First-principles data

K3Na2SnP3 (space group No. 64)
functional: r²SCAN+rVV10
per-atom electron population of the occupied K(3p) states: 6.0
occupied K 3p band center relative to the valence band maximum: -14.39 eV
per-atom electron population of the occupied Sn(5s) states: 1.3
occupied Sn 5s band center relative to the valence band maximum: -7.61 eV
per-atom electron population of the occupied Sn(5p) states: 2.4
per-atom electron population of the occupied P(3p) states: 4.4

CeCm3(PO4)4 (space group No. 8)
functional: r²SCAN+U
Cm 5f electron count per atom (filled states): 7.1
occupied Cm 5f band center relative to the VBM: -2.79 eV
per-atom electron population of the occupied P(3p) states: 1.0
occupied P 3p band center relative to the valence band maximum: -7.77 eV
per-atom electron population of the occupied O(2p) states: 4.9
occupied O 2p band center relative to the valence band maximum: -5.36 eV

FeCoGaAl (space group No. 47)
functional: DFT-r2SCAN
per-atom electron population of the occupied Ga(4p) states: 2.5
band center ε_4p − EF of occupied Ga states: -4.36 eV
per-atom electron population of the occupied Al(3p) states: 2.3
band center ε_3p − EF of occupied Al states: -4.34 eV

Sc12ZnIn3 (space group No. 123)
functional: DFT-r2SCAN
per-atom electron population of the occupied Sc(3d) states: 1.9
band center ε_3d − EF of occupied Sc states: -1.01 eV
per-atom electron population of the occupied Zn(3d) states: 9.9
band center ε_3d − EF of occupied Zn states: -6.69 eV
per-atom electron population of the occupied In(5s) states: 1.3
band center ε_5s − EF of occupied In states: -5.87 eV

Mg3Hg (space group P63/mmc)
functional: DFT-r2SCAN
per-atom electron population of the occupied Hg(5d) states: 9.9
band center ε_5d − EF of occupied Hg states: -8.35 eV

TlV2Cl8 (space group No. 12)
functional: r²SCAN+U+rVV10
per-atom electron population of the occupied Tl(6s) states: 2.0
band center ε_6s − EF of occupied Tl states: -4.07 eV
per-atom electron population of the occupied Tl(6p) states: 0.7
per-atom electron population of the occupied V(3d) states: 3.4
band center ε_3d − EF of occupied V states: -2.86 eV
per-atom electron population of the occupied Cl(3p) states: 5.4

Y3MoB7 (space group No. 63)
functional: DFT-r2SCAN
per-atom electron population of the occupied Y(4d) states: 2.0
band center ε_4d − EF of occupied Y states: -2.94 eV
per-atom electron population of the occupied Mo(4d) states: 4.9
band center ε_4d − EF of occupied Mo states: -3.22 eV
per-atom electron population of the occupied B(2p) states: 2.4
band center ε_2p − EF of occupied B states: -3.61 eV

MoHS (space group No. 11)
functional: r²SCAN+rVV10
per-atom electron population of the occupied Mo(4d) states: 5.2
band center ε_4d − EF of occupied Mo states: -3.58 eV
per-atom electron population of the occupied H(1s) states: 1.1
band center ε_1s − EF of occupied H states: -5.79 eV
per-atom electron population of the occupied S(3p) states: 4.2
band center ε_3p − EF of occupied S states: -4.18 eV